transition-state theory on r2SCAN+rVV10 predicts that the etch step *HfCl3 + HF(g) → *HfCl3-F + H (on 1 O) (HF splitting its H-F bond) on chlorinated m-HfO₂(1̄11) with 2.3 terminal and 6.9 bridging Cl per nm² (periodic surface cell, 1.31 nm² in area) (remark: not checked against measurements; includes the strain of a crowded layer) has a base-10 logarithm of the forward rate per unoccupied site in s⁻¹, from the gas at 1 Torr, 25 °C of -8.5, a base-10 logarithm of the forward rate per unoccupied site in s⁻¹, from the gas at 1 Torr, 250 °C of -3.9, a base-10 logarithm of the forward rate per unoccupied site in s⁻¹, from the gas at 1 Torr, 600 °C of -1.4, a log10(k/s⁻¹) from the adsorbed state at 25 °C of -4.6, a log10(k/s⁻¹) from the adsorbed state at 250 °C of 2.4 and a log10(k/s⁻¹) from the adsorbed state at 600 °C of 6.0.
hybrid DFT (HSE06) gives Cu in an interstitial position (Cuᵢ) in Si (net charge +1 e) a radial distance R of the 4 nearest Si atoms from Cu of 2.43 Å, a stretching force constant between copper and each of its 4 nearest silicon atoms of 3.1 eV/Å², a distance from Cu to each of its 5th through 10th closest Si neighbors of 2.74 Å and a Cu–Si stretching force constant for the 5th to 10th nearest Si atoms of 0.8 eV/Å².
LAK on r2SCAN geometries gives an O atom (bonded to 1 In, 1 Ga and 1 Zn; to 2 In, 1 Ga and 1 Zn without the defect; 2.96 Å from the defect) at an O vacancy (charge +2; the missing O was bonded to 1 In and 3 Zn; nearest metals Zn at 1.9 Å, Zn at 2.1 Å, In at 2.6 Å, Zn at 2.9 Å and Ga at 3.3 Å) in amorphous InGaZnO4 (cooled at 270 K/ps) (remark: such values missed their lab check; a learned potential made the glass; includes a lasting rearrangement of the glass; the sign means little, as η is near 1) a NQCC C_Q for ¹⁷O of -2.10 MHz.
DFT (r2SCAN) predicts that substitutional Ag solute on the W site at a coherent (112) twin boundary in W (space group Im3̄m, No. 229) has a QTAIM charge of Ag in the site adjacent to the fault plane of -0.51 e, a shortest interatomic distance from Ag at the site adjacent to the fault plane (closest site) of 2.772 Å, a Bader charge on Ag in the bulk-like region far from the fault of -0.50 e, a distance between Ag and its closest neighboring atom, far from the fault of 2.79 Å and a ΔV_rel at a site remote from the fault plane of 1.0 Å^3.
PBEsol ΔSCF on r2SCAN+rVV10 geometries predicts that a C atom (in C2H5Zn; bonded to 2 H, C and Zn) of the adsorbed product of the step O-SiMe3* + ZnEt2 → O-ZnEt* + SiMe3Et (earlier: SiMe3(NMe2) binds at O-H and loses NMe2 as HNMe2) on α-cristobalite SiO₂(101) slab with single (Q3) silanols at a coverage of 4.9 nm⁻² (adsorbate coverage of 0.61 per nm²) (remark: not checked against measurements; the product may have lower forms) has a core-level C 1s binding-energy shift (relative to C bonded to 2 H, C and Zn in gaseous ZnEt2) of 0.24 eV.
B2GP-PLYP-D3(BJ)//ωB97X-D3(BJ) predicts that the gas-phase dissociative electron attachment e⁻ + Mo(MeCp)(CO)(NO) → Mo(CO)(NO)⁻ + MeCp (remark: not checked against measurements) has a thermochemical reaction threshold ΔE(0 K) of 3.70 eV.
r2SCAN+rVV10 gives the reaction H* + H* → H2(g) (recombinative desorption) at the two atoms of one dimer (Si-H and Si-H) on H-covered Si(001)-2×1, with one As atom in the nearest like top site that isn't bonded to the site (As left uncapped by H, simulation cell 2.36 nm² in area) (remark: this method missed its lab check on barriers) an Ea of 2.68 eV and a reverse activation barrier measured from the adsorbed final state of 0.51 eV.
DD-r2SCAN gives substitutional As on the O site (AsO) in monoclinic Ga₂O₃ (3-fold Ga-coordinated O site, mean distance 1.91 Å, total magnetic moment 1 μB for q = +2 and 0 μB for q = +1, metastable configuration for q = +1) (remark: one charge is never the lowest (negative U); such values missed their lab check) a reorganization energy in charge state +2, from the optimized geometry of charge state +1 of 1.16 eV, a S (q = +2, from the q = +1 geometry) of 35, an accepting-mode phonon energy ħΩ for charge state +2, along the +2/+1 configuration coordinate of 27 meV, a reorganization energy in charge state +1, from the optimized geometry of charge state +2 of 1.18 eV, a S (q = +1, from the q = +2 geometry) of 35 and an accepting-mode phonon energy ħΩ for charge state +1, along the +2/+1 configuration coordinate of 28 meV.
r2SCAN+rVV10 + harmonic transition-state theory on rescaled r2SCAN geometries and vibrations gives interstitial H diffusion in Ni₃Al (space group Pm3̄m, No. 221) (over-barrier hopping only) (remark: not checked against measurements; run without spin, though r2SCAN would give the crystal moments) a log₁₀ D (D in m²/s) at 100 °C of -21.8, a log₁₀ D (D in m²/s) at 400 °C of -14.4, a log₁₀ D (D in m²/s) at 800 °C of -11.0, an apparent activation energy of the diffusion coefficient at 400 °C of 1.22 eV and a log₁₀[D₀/(m² s⁻¹)] at 400 °C of -5.2.
r2SCAN+rVV10//rev-vdW-DF2 gives *Mo(C₂H₅)F → *Mo(C₂H₅) + *F over Mo(110) (remark: the same calculation in rev-vdW-DF2 missed its lab check) an activation energy from the adsorbed reactant of 0.70 eV.
transition-state theory on r2SCAN+rVV10 gives the reaction O-H* + HfCl4 → O-HfCl3* + HCl on TiN(111), with a full layer of O in the places of the next N, and H on one O in three (0.93 nm² cell, gas at 10 Pa) (remark: this method missed its lab check on sticking probabilities; a higher saddle may lie on the way; other bonds change too) a log10 of the reverse rate constant in s⁻¹ at 250 °C of 6.4 and a log10 of the reactive sticking probability at 250 °C of 0.0.
PBEsol ΔSCF on r2SCAN+rVV10 geometries predicts that a Si atom (in C2H6Si; bonded to 2 C, and to 2 Al of the surface) of the adsorbed product of the step SiMe3* → SiMe2* + Me* (earlier: SiMe3(NMe2) dissociates at its bond to NMe2) on uncovered (111) face of aluminum (adsorbate coverage of 0.91 per nm²) (remark: its lab check passed, but had no case like this; the product may have lower forms) has a Si 2p3/2 core-electron binding energy (CEBE) from EF on a scale anchored to one measured line of 99.30 eV.
PBE0-D3(BJ) predicts that the gas-phase reaction InCl2(StBu) → InCl2(SH) + Me2C=CH2 (remark: not checked against measurements) has a 298 K reaction enthalpy of 85.5 kJ mol⁻¹ and a reaction entropy at 298 K and 1 bar of 191 J/(mol K).
hybrid DFT (HSE06) gives an undercoordinated Si atom with three Si neighbours near the interface of an Al₂O₃/SiO₂ stack on Si(001) (0.5 Å beneath the top (001) surface of Si in contact with SiO₂, interface 1) (remark: one site in one model; this method failed its lab check) an effective correlation energy U_eff at charge state 0 of 0.95 eV.
DD-PBE0 on HSE06 geometries predicts that substitutional F on the As site (FAs) in GaAs (charge +1, spin 1/2, about Cs symmetry, nucleus: Ga with 3 As at 2.40 to 2.42 Å, 4.21 Å from the atom with the most spin) (remark: this charge is never the stable one) has a Voronoi spin population of the atom of 0.085 electrons.
DFT (r2SCAN) gives substitutional Si on Cu sites at the θ-CuAl₂ (101)[010] symmetric tilt boundary (boundary loaded with 1.08 solute atoms per nm²) (remark: a lower structure of the clean boundary exists; the solute's site lies off the boundary plane) a minimum Si-Cu internuclear distance of 2.41 Å, a minimum Si-Al internuclear distance of 2.53 Å and a GB expansion along the plane normal, referenced to the clean GB of 0.03 Å.
ωB97M(2)//PBE0-D3(BJ) gives gaseous RhCl3 (remark: a ground state's spin is unsure) an energy of the triplet relative to the singlet of 4.9 kJ mol⁻¹ and an energy of the quintet relative to the singlet of 41.7 kJ/mol.
ωB97M-V//ωB97X-D3(BJ) gives gaseous TiMe (name: methyltitanium) a Ti 4s weight in the excess-electron MO of the relaxed anion of 71 %, a Ti 3d weight in the excess-electron MO of the relaxed anion of 6 %, a portion of the geometry-optimised anion's extra-electron orbital falling outside the shells occupied in the free atoms of 19 % and a r.m.s. radius of the attached electron's orbital in the geometry-optimised anion of 2.8 Å.
HSE06 (partly with r2SCAN force constants) + T-matrix and Boltzmann transport predicts that substitutional Au on the Al site (AuAl) in AlN (charge state +1, 3 unpaired electrons, free-carrier scattering neglected, defect concentration 1 × 10²⁰ cm⁻³, directionally averaged) (remark: the same calculation in r2SCAN missed its lab check on dopants that give free carriers; the defect's scattering is probably a little low; leaves out scattering by the defect's spin or reorientation; from a small supercell, whose images affect the defect strongly) has a phononic thermal conductivity kph at 200 K of 138 W/(m K), a phononic thermal conductivity kph at 400 K of 95.4 W/(m K) and a phononic thermal conductivity kph at 600 K of 71.5 W/(m K).
RPBE//rev-vdW-DF2 gives decomposition of adsorbed CCHCHCHC to adsorbed CHCHCHC and adsorbed atomic carbon on the Ir(111) surface (remark: not checked against measurements) a reaction energy with each species adsorbed separately of 0.73 eV.
DFT-PBEsol gives the tetragonal P42/nmc phase of HfO₂ with 6.25% of its cations replaced by Al, one adjacent cation plane after another along the c axis of the polar phase, and 1.56% of its O atoms removed for charge neutrality (unstrained Hf₃₀Al₂O₆₃ supercell) (remark: the same calculation in r2SCAN+rVV10 missed its lab check; the tetragonal cell is distorted, and is tetragonal only on average) an orientationally averaged static dielectric constant, clamped cell of 28.2, a minimum principal value of the static relative permittivity tensor at fixed strain of 20.3, an ε2^S (static, ε1^S ≤ ε2^S ≤ ε3^S, principal values) of 31.7 and a largest principal low-frequency dielectric constant, clamped (fixed strain) of 32.6.
r2SCAN+rVV10 predicts that a short-circuited RuAl(110)/Hf₀.₅Zr₀.₅O₂(001)/RuAl(110) capacitor with a ferroelectric Pca2_1 film (8 cation planes thick, ordered alloy, CsCl-type RuAl strained to fit the film, abrupt single-domain model, polarization counted from cubic fluorite, polarized from bottom to top, with one O moved from the film's outermost layer into the electrode at the bottom interface, one per 79 Å², neutral cell, planes counted from the interface that the polarization points away from) (remark: not checked against measurements) has a DOS at the Fermi level in cation layer 1 of 0.065 per eV per cation, a DOS at the Fermi level in cation layer 2 of 0.0031 per eV per cation, a DOS at the Fermi level in cation layer 3 of 0.00021 per eV per cation, a DOS at the Fermi level in cation layer 4 of 2.1e-05 per eV per cation, a DOS at the Fermi level in cation layer 5 of 4e-05 per eV per cation and a DOS at the Fermi level in cation layer 6 of 0.00045 per eV per cation.
RPBE on rescaled r2SCAN geometries gives a suspended 1.68 nm diameter [111]-oriented nanowire of Al₃Sc (space group Pm3̄m, No. 221) (92 atoms per unit cell, composition Al₆₉Sc₂₃, T = 300 K, transport along the wire axis) (remark: not checked against measurements; the k-mesh may miscount a channel) a Sharvin conductance of 5.83 G₀, a G_ballistic/A of 0.199 ×10¹⁵ S/m², an area-normalized ballistic conductance relative to bulk of 0.372 and an electrical conductivity normalized to the bulk value for the same constant relaxation time of 0.0761.
optB88-vdW//rev-vdW-DF2 predicts that Ta(CH₃)₃Cl₂* dissociation to Ta(CH₃)₃Cl* + Cl* over ε-TaN(101̄1) with N termination (remark: the same calculation in rev-vdW-DF2 missed its lab check; it probably has a faster way to split) has an activation energy from the adsorbed reactant of 0.21 eV and a saddle-point energy with respect to the gaseous reactant of -3.30 eV.
ωB97M-V//ωB97X-D3(BJ) predicts that gaseous CF3C(OH)CHCO (remark: not checked against measurements) has an adiabatic ionization potential of 6.81 eV.
harmonic transition-state theory on r2SCAN+rVV10//rev-vdW-DF2 gives Cu–Cl bond cleavage in adsorbed CuCl on Cu(111), leaving Cu* and Cl* (remark: the same calculation in rev-vdW-DF2 missed its lab check on barriers; it probably has a faster way to split) a log10 of the forward rate constant in s⁻¹ at 200 °C of 10.4, a log10 of the forward rate constant in s⁻¹ at 300 °C of 10.8, a log10 of the forward rate constant in s⁻¹ at 400 °C of 11.0, a log10(k_rev/s⁻¹) at 300 °C, per site at unit coverages of 11.2 and a log10 of the reactive sticking probability at 300 °C of 0.0.
ωB97M-V//ωB97X-D3(BJ) predicts that the vapor-phase conversion of NbF₅ and SiCl₄ into NbClF₄ and SiCl₃F by exchange of ligands (remark: not checked against measurements) has a ΔHr(T = 298 K) of -20.5 kJ mol⁻¹, a reaction Gibbs energy ΔrG at 100 °C and 1 bar of -27.7 kJ mol⁻¹, a reaction Gibbs energy ΔrG at 200 °C and 1 bar of -29.5 kJ mol⁻¹, a reaction Gibbs energy ΔrG at 300 °C and 1 bar of -31.3 kJ mol⁻¹ and a reaction Gibbs energy ΔrG at 400 °C and 1 bar of -33.1 kJ mol⁻¹.
hybrid DFT (HSE06) predicts that substitutional N on the S site in freestanding 2H-WS₂ monolayer (remark: not checked against measurements) has a formation energy in the neutral charge state with gas-phase N₂ and α-S as references of 2.07 eV.
DD-PBE0 on r2SCAN geometries gives an extra Mg atom in amorphous SiO2 of low density (charge +1, Fermi level at mid-gap, mean over cells' lowest sites) (remark: not checked against measurements; the glass is a bond-switching model) an incorporation energy relative to an isolated Mg atom of -1.41 eV.
DFT (r2SCAN) predicts that ZnO:Al (P6_3mc, N_Al = 5.9×10²⁰ cm⁻³, substitutional on 1.39% of the Zn sublattice) (neutral dopants in a periodic supercell, undoped r2SCAN lattice parameters, without SOC) (remark: not checked against measurements) has a ΔE on doping of the lowest split VBM level of -0.279 eV, a SW of the lowest VBM sublevel of 11 %, a shift of the second-lowest VBM sublevel (doped − undoped) of 0.007 eV and a spectral weight carried by the second-lowest component of the split valence band maximum of 84 %.
rev-vdW-DF2 gives Al(CH3) adsorbed on Rh(111) a shortest Al–Rh bond length between adsorbate and surface of 2.47 Å, an Al–C bond length in the adsorbate of 1.96 Å and a C–H bond length in the adsorbate of 1.10 Å.
rev-vdW-DF2 gives dmpd adsorbed on Ru(10-15) (dmpd: 2,4-dimethylpentadienyl) a Bader charge on the adsorbate (net) of -0.46 e, a work function change upon adsorption at one adsorbate per 1.35 nm² of -0.58 eV and a highest harmonic vibrational frequency of the adsorbate of 3050 cm^-1.